- KLiSiAs2 in I-4m2: r2SCAN density 3.37 g/cm³, cohesive energy 3.09 eV/atom
- Cd2SeBr2 in P-3m1: derived from a calculation of effective masses (r²SCAN on HSE06+D3's structure, without spin-orbit coupling) mean electron mass within the layers in r2SCAN 0.24 mₑ
- Mg2Rh in P4/mmm: r2SCAN volume 19 Å³ per atom
- KNbB2O6 in Pmn21: r²SCAN+rVV10 static permittivity 10